Simulation summary

Task: estimate the DFT (r2SCAN) result for an O atom (bonded to 3 In; 2.72 Å from the defect) at an O vacancy holding two H (charge +2; as one H on metal and a hydroxyl; the missing O was bonded to 2 In and 1 Ga; nearest metals Ga at 1.9 Å, In at 2.0 Å, In at 2.3 Å, Ga at 3.3 Å and Zn at 3.6 Å) in amorphous InGaZnO4 (cooled at 3 K/ps) (remark: such values missed their lab check; a learned potential made the glass).
Answer: ¹⁷O quadrupole coupling C_Q (eQV_zz/h) 3.37 MHz and EFG asymmetry parameter η 0.49

Q: What does r2SCAN+rVV10 give for the reaction [C2H3O2]* + MoO2Cl2 → Cl* + [C2H3O2]MoO2Cl at a full inhibitor layer of acetic acid (bound by AcOH + OH* → C2H3O2* + H2O; 0.7 per nm²) on methylated a-SiO₂ (SiOCH model) with 2.8 Si-CH₃ and 1.4 OH per nm² (A = 1.45 nm² per cell) (remark: an unconfirmed saddle; one patch of a glass that a learned potential made; the slab may have a lower form)?
A: The d(Mo–O) of the reacting pair at the TS is 1.95 Å, the d(Cl–Si) of the reacting pair at the TS is 2.20 Å, the d(Mo–Cl) of the reacting pair at the TS is 2.92 Å and the d(O–Si) of the reacting pair at the TS is 3.26 Å.

Q: What does optB88-vdW//r2SCAN+rVV10 give for the reaction Mo(CO)6 → MoC6O6(NH2)* (in which the surface's Si-N bond parts, with what it took from the surface in brackets) at a full inhibitor layer of trichloro(propyl)silane (bound by Si(nPr)Cl3 + H* → SiC3H7Cl2* + HCl; 2.6 per nm²), less one molecule per cell, on amorphous Si₃N₄, surface groups: 4.3 NH₂/nm² + 4.3 NH/nm² (A = 1.16 nm² per cell) (remark: not checked against measurements; its edge-sharing tetrahedra may be unusually reactive; one patch of a glass that a learned potential made; the slab has a lower form)?
A: The ΔE_r for forming the adsorbed products from the non-interacting reactants is 0.20 eV.

Task: estimate the r2SCAN on HSE06 geometries result for a Si vacancy (V_Si) in zircon-type hafnium silicate (charge +1, spin 3/2, about Cs symmetry, nucleus: Si with 4 O at 1.63 Å, 3.69 Å from the atom with the most spin) (remark: this charge is never the stable one; a lower, rearranged state exists; the state is in doubt; the ground state is unsure; the isotropic part lacks core polarization).
Answer: isotropic ²⁹Si hyperfine parameter A_iso -8.35 MHz and anisotropic part b of the silicon-29 hyperfine interaction (where A∥ = a + 2b) -1.03 MHz

Q: What does hybrid DFT (HSE06) give for W_Ga with added H near the a-HfO₂/a-InGa₃Zn₂O₈ interface (1.5 angstroms inside the InGa₃Zn₂O₈ (amorphous) from interface 1) (remark: one site in one model)?
A: The integrated spin density in charge state +3 is 1 Bohr magnetons and the maximum on-site spin moment from Hirshfeld partitioning, on W, charge state +3 is 0.78 Bohr magnetons.

Task: estimate the DFT (r2SCAN) result for a Zn atom (bonded to 4 O; 3.55 Å from the defect) at an O vacancy holding two H (charge 0; as two H on metals; the missing O was bonded to 2 Ga and 1 Zn; nearest metals Ga at 1.8 Å, Zn at 1.9 Å, Ga at 2.2 Å, Zn at 3.2 Å and Ga at 3.2 Å) in non-crystalline Ga-Zn oxide of metal composition Ga:Zn = 1:1 (remark: such values missed their lab check; a learned potential made the glass).
Answer: ⁶⁷Zn C_Q 16.9 MHz and EFG asymmetry parameter η 0.34

Task: estimate the rev-vdW-DF2 result for solid Sn(OCH2tBu)2 (molecules joined by long bonds, space group P1, 2 formula units per primitive cell) (remark: this method missed its lab check on differences between like compounds; melting and decomposition are ignored; this method overstates metal-organics' vapor pressures, on average over tenfold; the molecule's bonding changes as it leaves the crystal; this functional's sublimation energies depend on the pseudopotentials).
Answer: log10 VP (Pa, 25 °C) -10.9, log10 VP (Pa, 225 °C) 0.8, log10 VP (Pa, 275 °C) 2.4, log10 VP (Pa, 325 °C) 3.7 and temperature for a sublimation pressure of 1 Torr 540 K

Task: estimate the HSE06 ΔSCF on r2SCAN+rVV10 geometries result for an N atom (bonded to 2 H and C, and to Hf of the surface) of intact adsorbed BuNH2 on amorphous HfO₂ bearing 6.7 OH groups per square nanometer (surface coverage 0.84 nm⁻²) (remark: its lab check passed, but had no case like this; one small patch, and a learned potential made the glass).
Answer: E_B(N 1s) (adsorbate-free surface E_vac = 0, calibrated to one experimental line) 404.57 eV

Task: estimate the binary-encounter-Bethe (BEB) theory on Hartree-Fock orbitals with an ωB97M-V threshold result for gaseous SnF(NH2)3 (name: triamidofluorotin) (remark: not checked against measurements).
Answer: electron-impact total ionization cross section (TICS) at 12 eV 0.440 Å², electron-impact total ionization cross section (TICS) at 15 eV 1.39 Å², electron-impact total ionization cross section (TICS) at 20 eV 3.57 Å², electron-impact total ionization cross section (TICS) at 30 eV 7.23 Å², electron-impact total ionization cross section (TICS) at 50 eV 10.6 Å² and electron-impact total ionization cross section (TICS) at 70 eV 11.5 Å²

Task: estimate the ωB97M-V//ωB97X-D3(BJ) result for the gas-phase dissociative ionization e⁻ + Li(Me-amd) → Li + Me-amd⁺ (rearranged) + 2 e⁻ (Me-amd: N,N'-dimethylacetamidinato) (remark: not checked against measurements).
Answer: thermochemical reaction threshold ΔE(0 K) 11.98 eV

Task: estimate the RPBE//rev-vdW-DF2 result for the decomposition of adsorbed Mo(NH)(PF₃) to adsorbed Mo(NH) and PF₃ over the Mo/N-terminated (001) surface of β-Mo₂N (remark: an earlier saddle may be higher; no saddle was found on the path; further bonds break past the saddle).
Answer: ΔE_max of the proposed path vs. adsorbed reactant 0.57 eV

Q: What does scalar-relativistic Hartree-Fock give for an isolated pair of neutral Cl and Hf atoms (lowest electronic state found, relative to the separate atoms) (remark: not checked against measurements)?
A: The interaction potential at an internuclear distance of 0.7 Å is 538.1 eV, the interaction potential at an internuclear distance of 0.8 Å is 333.9 eV and the interaction potential at an internuclear distance of 0.9 Å is 210.9 eV.

Task: estimate the B2GP-PLYP-D3(BJ)//ωB97X-D3(BJ) result for the gas-phase dissociative ionization e⁻ + AlMe(SiH3) → AlMe + SiH3⁺ + 2 e⁻ (remark: not checked against measurements).
Answer: thermochemical reaction threshold ΔE(0 K) 9.48 eV

Task: estimate the r2SCAN+rVV10 result for ZrCp(NMe2)3 adsorbed on hydroxylated hexagonal La2O3(0001), with 10.0 OH per nm² (molecularly adsorbed at 0.83 per nm²) (remark: one of several forms of this termination; the surface is metastable, as it has a lower form).
Answer: E_def(surface) 0.52 eV, deformation energy of the adsorbate 1.18 eV, interaction energy of the deformed adsorbate and surface -3.00 eV and E_ads,nl (nonlocal dispersion part of the adsorption energy) -0.90 eV

Q: What does harmonic transition-state theory on rev-vdW-DF2 give for the reaction Ti(NH3)(Cp)* → Ti(Cp)* + NH3* on N/Ti-terminated TiN(100) (remark: this method missed its lab check on barriers; the saddle has no imaginary mode on a rigid slab)?
A: The lg(k_fwd/s⁻¹) at 200 °C is 7.3, the lg(k_fwd/s⁻¹) at 300 °C is 8.3, the lg(k_fwd/s⁻¹) at 400 °C is 9.0 and the log10 k_b (s⁻¹ per site, unit coverages) at 300 °C is 9.7.

Task: estimate the rev-vdW-DF2 result for HI adsorbed on Si-terminated PtSi(011) (axes b < a < c) (remark: this method missed its lab check; some starts fell apart, so it may be short-lived).
Answer: adsorption energy, with more negative values meaning stronger binding -0.28 eV

Task: estimate the B2GP-PLYP-D3(BJ)//ωB97X-D3(BJ) result for gaseous SiCl4(NHMe2) (name: tetrachloro(dimethylamine)silicon) (remark: not checked against measurements).
Answer: IP_vert 10.28 eV, adiabatic IE to a weakly bound cationic complex of fragments 7.99 eV, adiabatic electron affinity (EA_a) 0.72 eV and VDE of the anion 2.18 eV

Q: What does r2SCAN + Landauer transport give for the asymmetric 77° grain boundary (9 -5 -4 -3)/(-3 8 -5 -7) in hcp Ru (remark: this method missed its lab check)?
A: The Sharvin-corrected specific resistance is 0.704 fΩ m², the mean probability of electron backscattering into the (9 5̄ 4̄ 3̄) grain for incidence from that grain is 51.0 %, the mean probability of electron backscattering into the (3̄ 8 5̄ 7̄) grain for incidence from that grain is 54.7 % and the specific Landauer conductance (per unit area) is 0.7506 ×10¹⁵ S/m².

Q: What does PBEsol + Landauer transport give for interstitial B at the Σ9 (221)[1-10] symmetric tilt grain boundary in fluorite CoSi2 (2.36 solutes per nm² of boundary) (remark: the same calculation in r2SCAN missed its lab check on pure metals' clean boundaries; the solute changed the boundary's structure; may not be converged)?
A: The change in specific resistance relative to the clean grain boundary is 0.060 fΩ m², the Sharvin-corrected specific resistance is 1.95 fΩ m², the average reflection probability R is 61.6 % and the specific Landauer conductance (per unit area) is 0.3150 ×10¹⁵ S/m².

Q: What does RPBE ΔSCF on r2SCAN+rVV10 geometries give for an N atom (in CH3N; bonded to C, and to 3 Mo of the surface) of the adsorbed product of the step NMe2* → NMe* + CH3* (earlier: NMe2 is adsorbed alone) on bare (110)-oriented molybdenum surface (surface coverage 0.89 nm⁻²) (remark: not checked against measurements; the product may have lower forms)?
A: The core-level N 1s binding-energy shift (relative to N bonded to H and 2 C in gaseous HNMe2, after adding the adsorbate-free surface's work function) is -3.00 eV.

Q: What does r2SCAN + T-matrix and Boltzmann transport give for an Y atom occupying a Si lattice site (Y_Si) in 4H-silicon carbide (space group P6₃mc) (4H, Si(k) site, q = -1, defect concentration 1×10²⁰ cm⁻³, free-carrier scattering neglected) (remark: this method missed its lab check on dopants that give free carriers; the defect's scattering is probably a little low)?
A: The ⟨τ_ph-def⁻¹⟩ at 2 THz is 1.4 ns⁻¹, the ⟨τ_ph-def⁻¹⟩ at 3 THz is 25 ns⁻¹, the ⟨τ_ph-def⁻¹⟩ at 4 THz is 770 ns⁻¹, the ⟨τ_ph-def⁻¹⟩ at 6 THz is 90 ns⁻¹, the ⟨τ_ph-def⁻¹⟩ at 8 THz is 89 ns⁻¹ and the ⟨τ_ph-def⁻¹⟩ at 12 THz is 81 ns⁻¹.

Q: What does r2SCAN+rVV10 give for polar o-HfO₂ with 3.12% of the cations replaced by Ba and 1.56% of the O sites left vacant as compensation ((001) film, -1% biaxial strain, one Hf₃₁BaO₆₃ SQS)?
A: The Ba effective coordination number is 6.9, the average bond distance of Ba to its bonded neighbors is 2.581 Å, the Hf effective coordination number is 6.7, the average bond distance of Hf to its bonded neighbors is 2.121 Å, the O effective coordination number is 3.3 and the average bond distance of O to its bonded neighbors is 2.121 Å.

Q: What does DFT (r2SCAN) give for Ni substituting for Al at the Σ5 (310)[001] symmetric tilt grain boundary in CsCl-type RuAl (1.18 solute atoms per nm²) (remark: not checked against measurements)?
A: The E_seg at the most stable site vs. the same site type in bulk RuAl (negative if bound) is -0.54 eV.

Task: estimate the B2GP-PLYP-D3(BJ)//ωB97X-D3(BJ) result for the gas-phase dissociative ionization e⁻ + dmp → CH2NMe2⁺ + C2H4 + 2 e⁻ (parent molecule: 3-dimethylaminopropyl radical) (remark: not checked against measurements).
Answer: thermochemical reaction threshold ΔE(0 K) 6.04 eV

Q: What does ωB97M-V//ωB97X-D3(BJ) give for gaseous AuO (name: gold monoxide)?
A: The multiplicity of the most stable spin state is 2.

Task: estimate the PBEsol on r2SCAN geometries result for vacancy-assisted Al migration in molybdenum disilicide (space group I4/mmm) (Si-site species + V_Si pair, chemical-potential range cut off by elemental precipitation or spontaneous vacancies, stability against other compounds not imposed) (remark: the same calculation in r2SCAN missed its lab check; may not be converged with the cell's size; diffusion in real samples may be far faster).
Answer: E_a for diffusion, equilibrium c_v, Mo-rich 2.41 eV and E_a for diffusion, equilibrium c_v, Si-rich 3.32 eV

Task: estimate the RPBE on r2SCAN+rVV10 geometries result for single K atom on freestanding monolayer h-BN with one N vacancy (remark: the same calculation in r2SCAN+rVV10 missed its lab check).
Answer: binding strength at the deepest site, measured from the isolated atom (positive if bound) 1.02 eV, transition-state energy relative to the isolated atom, for passage through the sheet 6.66 eV, energy at the global minimum site vs. adatom on the pristine sheet -1.09 eV and saddle-point energy for permeation through the sheet, relative to an adatom on the pristine sheet 6.58 eV

Task: estimate the DFT-PBEsol result for A15 Mo₃Ga (at the r2SCAN equilibrium geometry).
Answer: Fermi velocity averaged over the Fermi surface 4.85 ×10⁵ m/s

Task: estimate the rev-vdW-DF2 on r2SCAN+rVV10 geometries result for single Na atom on freestanding 1H-WS₂ monolayer with one S vacancy in the top S layer (remark: the same calculation in r2SCAN+rVV10 missed its lab check).
Answer: binding strength at the deepest site, measured from the isolated atom (positive if bound) 1.88 eV, transition-state energy relative to the isolated atom, for passage through the sheet 6.61 eV, energy at the global minimum site vs. adatom on the pristine sheet -1.13 eV and saddle-point energy for permeation through the sheet, relative to an adatom on the pristine sheet 7.37 eV

Q: What does DFT (r2SCAN) give for wurtzite ZnO co-doped with Na (8.33% of cation sites) and Ga (8.33% of cation sites) (cell and ions relaxed to zero stress, one Zn₄₀Na₄Ga₄O₄₈ SQS cell, single ferroelectric domain) (remark: not checked against measurements)?
A: The e33 is 1.26 C/m2, the e31 is -0.56 C/m2, the e15 is -0.46 C/m2 and the thin-film piezoelectric stress constant e31,f (clamped) is -1.24 C/m2.

Q: What does ωB97M-V//ωB97X-D3(BJ) give for electron-impact ion-pair formation from gas-phase AlH₂Cl giving AlHCl⁺ and H⁻ (remark: not checked against measurements)?
A: The thermochemical reaction threshold ΔE(0 K) is 10.16 eV.

Task: estimate the ωB97X-D3(BJ) result for gaseous CoF(OH) (name: fluoro(hydroxo)cobalt).
Answer: r(Co-F) 1.755 Å, r(Co-O) 1.759 Å and F–Co–O valence angle 174 degrees